strontium platinum gold arsenide Sr8Pt3Au5As8 (Amm2, orthorhombic)
functional: DFT (PBE)
remark: doubtful
density of states within about 0.4 eV of the Fermi level: 0.241 states/eV per atom
energy of mixing from SrPtAs and SrAuAs in the P63/mmc structure: -6.354 meV/atom

hafnium titanium nitride Hf2TiN3 (I4/mmm, tetragonal), neutral missing Hf atom (VHf), 30-atom cell
functional: DFT (PBE)
density of states within about 0.4 eV of the Fermi level: 0.282 states/eV per atom

In3P2As (P-3m1), Cd substituting for In (next to 3 As and 3 P), 8.33% Cd
functional: DFT-LDA
density of states within about 0.4 eV of the Fermi level: 0.483 states/eV per atom

CaZn2Sb2 (P-3m1), Ga substituting for Zn, 1 in 12
functional: DFT (PBEsol)
density of states within about 0.4 eV of the Fermi level: 0.134 states/eV per atom

manganese telluride MnTe (P6_3/mmc, hexagonal), I-on-Te substitution (ITe), 1 in 16
functional: DFT-LDA
density of states within about 0.4 eV of the Fermi level: 1.158 states/eV per atom
spin polarisation near the Fermi level: -32.94 %

indium lithium oxide InLiO (P4/mmm, tetragonal), neutral In antisite on the Li site (InLi), 24-atom cell
functional: rev-vdW-DF2
density of states within about 0.4 eV of the Fermi level: 0.152 states/eV per atom

lanthanum cobalt carbide LaCo2C2 (I4/mmm, tetragonal), neutral missing La atom (VLa), 25-atom cell
functional: r2SCAN meta-GGA
density of states within about 0.4 eV of the Fermi level: 0.337 states/eV per atom

Ta-Co compound TaCo2 (Fd-3m, cubic), Fe-on-Co substitution (FeCo), 1 in 16
functional: DFT (PBEsol)
density of states within about 0.4 eV of the Fermi level: 1.373 states/eV per atom
spin polarisation near the Fermi level: -11.45 %
largest spin moment on one atom: 1.402 μB

Ge7C (P-3m1, trigonal), neutral missing Ge atom (VGe) (site 5 of 7), 48-atom cell
functional: GFN1-xTB (tight binding)
density of states within about 0.4 eV of the Fermi level: 0.224 states/eV per atom

Mo-Ga-Al compound Mo6GaAl (Pm-3, cubic), neutral missing Al atom (VAl), 32-atom cell
functional: DFT (PBEsol)
remark: doubtful: the average over energy may be far from the value at the Fermi level itself, and can even change the other way
density of states within about 0.4 eV of the Fermi level: 0.457 states/eV per atom

Y-Au compound Y3Au2 (P4/mbm, tetragonal), neutral interstitial H (H_i), 30-atom cell
functional: PW91
density of states within about 0.4 eV of the Fermi level: 1.020 states/eV per atom

Si4GeC3 (P-43m, cubic), neutral Si antisite on the Ge site (SiGe), 32-atom cell
functional: DFT (PBE)
density of states within about 0.4 eV of the Fermi level: 0.101 states/eV per atom

Sc-Cu-Ag compound Sc2CuAg (Fm-3m, cubic)
functional: DFT (PBE)
density of states within about 0.4 eV of the Fermi level: 0.910 states/eV per atom
shear modulus (Hill average): 33.87 GPa
Young's modulus (Hill average): 89.81 GPa
highest zone-centre vibration of the computed cell: 215.0 cm⁻¹
Drude plasma energy (mean over directions): 4.812 eV
resistivity times mean free path, ρλ (mean over directions): 10.57 10⁻¹⁶ Ω m²

cobalt nickel silicide Co3NiSi8 (Fmmm, orthorhombic), Ru-on-Co substitution (RuCo) (site 2 of 2), 1 in 6
functional: DFT (PBE)
density of states within about 0.4 eV of the Fermi level: 0.316 states/eV per atom

HfZr7N8 (I4/mmm)
functional: rSCAN
density of states within about 0.4 eV of the Fermi level: 0.314 states/eV per atom

niobium tin sulfide NbSnS4 (P3m1, trigonal), vanadium-on-Nb substitution, 1 in 4
functional: rev-vdW-DF2
density of states within about 0.4 eV of the Fermi level: 0.315 states/eV per atom
spin polarisation near the Fermi level: 21.76 %
net spin moment of the cell: 2.499 μB
largest spin moment on one atom: 1.607 μB